DFT results

NiPt6Fe [P4/mmm] by SCAN → net magnetization 0.78 μB/atom
Ruddlesden–Popper Sr3V2O7 [I4/mmm], at 3 GPa by GGA-PBEsol → net magnetization 0.00 μB/atom
antiperovskite tetramanganese nitride by HSE06 hybrid DFT → net magnetization 3.05 μB/atom [experiment: saturation moment per atom = 0.2 μB (0 K)]
Mn2Sr3O5 [Cmmm] by r2SCAN meta-GGA → net magnetization 0.70 μB/atom
MnGe4Se5 [Immm] by HSE06 hybrid DFT → net magnetization 0.50 μB/atom
Co4Ag [I4/m], +3% biaxial strain in the (001) plane, other dimensions held by DFT-LDA → net magnetization 1.32 μB/atom
RhCoRu2Ni2 [Cm], at 16 GPa by MS-PBEl → net magnetization 0.42 μB/atom
Fe5CoRh2 [I4/mmm] by r2SCAN meta-GGA → net magnetization 2.34 μB/atom